Simulation summary

Formula & Space group & Theory & Mean Bader basin volume V$_{Bader}$ of Ga [Å^3] & Mean Bader basin volume V$_{Bader}$ of Rh [Å^3] & Mean Bader basin volume V$_{Bader}$ of Mo [Å^3] & Mean Bader basin volume V$_{Bader}$ of O [Å^3] \\
\hline
GaRhMoO$_6$ & P4$_2$nm & DFT (r2SCAN) & 6.8 & 11.5 & 8.6 & 11.3 \\